Computed values

According to r2SCAN-D4//ωB97X-D3(BJ), the gas-phase dissociative ionization e⁻ + SeO → Se + O⁺ + 2 e⁻ (remark: not checked against measurements) has a thermochemical threshold energy at 0 K of 18.35 eV.

At the B2GP-PLYP-D3(BJ)//ωB97X-D3(BJ) level, the gas-phase dissociative ionization e⁻ + GeCl3(OAc) → GeCl2(OAc)⁺ + Cl + 2 e⁻ (remark: not checked against measurements) shows a thermochemical threshold energy at 0 K of 10.93 eV.

According to PBE0-D3(BJ)//ωB97X-D3(BJ), the Sn(OH)⁺ + OH + 2e⁻ channel in electron ionization of gas-phase Sn(OH)2 (remark: not checked against measurements) has a thermochemical threshold energy at 0 K of 10.72 eV.

At the B2GP-PLYP-D3(BJ)//ωB97X-D3(BJ) level, electron-impact ion-pair formation from gas-phase SiH2(OH) giving SiH(OH)⁺ and H⁻ (remark: not checked against measurements) shows a thermochemical threshold energy at 0 K of 10.45 eV.

According to CCSD(T)//ωB97X-D3(BJ), the gas-phase ion-pair formation e⁻ + GaH3(OMe2) → GaH3⁻ + Me2O⁺ + e⁻ (remark: not checked against measurements) has a thermochemical threshold energy at 0 K of 10.32 eV.

At the r2SCAN-D4//ωB97X-D3(BJ) level, the gas-phase dissociative ionization e⁻ + InMe3(py) → InMe2(py) + CH3⁺ + 2 e⁻ (py: pyridine) (remark: not checked against measurements) shows a thermochemical threshold energy at 0 K of 12.65 eV.

According to r2SCAN-D4//ωB97X-D3(BJ), the gas-phase ion-pair formation e⁻ + MoCp(allyl)(CO) → MoCp(allyl)⁻ + CO⁺ + e⁻ (remark: not checked against measurements; a ground state's spin is unsure) has a thermochemical threshold energy at 0 K of 15.20 eV.

At the r2SCAN-D4//ωB97X-D3(BJ) level, dissociative electron attachment to gas-phase SnCl2(OH) yielding Cl⁻ and SnCl(OH) (remark: not checked against measurements) shows a thermochemical threshold energy at 0 K of -1.61 eV.

According to B2GP-PLYP-D3(BJ)//ωB97X-D3(BJ), the gas-phase electron-impact dissociative ionization e + ScH3 → ScH2⁺ + H + 2e (remark: not checked against measurements; a ground state's spin is unsure) has a thermochemical threshold energy at 0 K of 9.68 eV.

According to CCSD(T)//ωB97X-D3(BJ), the EI fragmentation of gaseous Mg(OAc) to Mg⁺ (Mg(OAc) + e⁻ → Mg⁺ + OAc + 2e⁻) (remark: not checked against measurements) has a thermochemical threshold energy at 0 K of 11.33 eV.

At the r2SCAN-D4//ωB97X-D3(BJ) level, the gas-phase dissociative ionization e⁻ + AlCl3(py) → AlCl2(py) + Cl⁺ + 2 e⁻ (py: pyridine) (remark: not checked against measurements) shows a thermochemical threshold energy at 0 K of 18.24 eV.

At the r2SCAN-D4//ωB97X-D3(BJ) level, electron-impact ion-pair formation from gas-phase TiCl(NH2)3 yielding TiCl(NH2)2⁺ and NH2⁻ (remark: not checked against measurements) shows a thermochemical threshold energy at 0 K of 10.08 eV.

According to CCSD(T)//ωB97X-D3(BJ), the gas-phase ion-pair formation e⁻ + Si(allyl)Cl3 → SiCl3⁻ + allyl⁺ + e⁻ (remark: not checked against measurements) has a thermochemical threshold energy at 0 K of 8.54 eV.

According to PBE0-D3(BJ)//ωB97X-D3(BJ), the gas-phase dissociative ionization e⁻ + InHF2 → InF2⁺ + H + 2 e⁻ (remark: not checked against measurements) has a thermochemical threshold energy at 0 K of 11.81 eV.

According to ωB97M-V//ωB97X-D3(BJ), the electron-attachment-induced fragmentation of vapor-phase RuOCl2 into RuOCl⁻ and neutral Cl (remark: not checked against measurements; a ground state's spin is unsure) has a thermochemical threshold energy at 0 K of 0.97 eV.

At the CCSD(T)//ωB97X-D3(BJ) level, the electron-attachment-induced fragmentation of vapor-phase SiClBr into SiBr⁻ and neutral Cl (remark: not checked against measurements) shows a thermochemical threshold energy at 0 K of 2.99 eV.